DFT results

tetragonal W4Mo5 (#139); RPBE; hydrogen adsorption energy calculated with the RPBE functional: -0.63 eV; OH adsorption energy using the revised PBE functional of Hammer, Hansen and Nørskov: -0.897 eV; difference in adsorption energy (H minus OH) calculated with the RPBE functional: 0.26 eV
cubic Zr4Ir2N (#227), (1 1 1)-oriented surface; RPBE; hydrogen adsorption energy calculated with the RPBE functional: -0.994 eV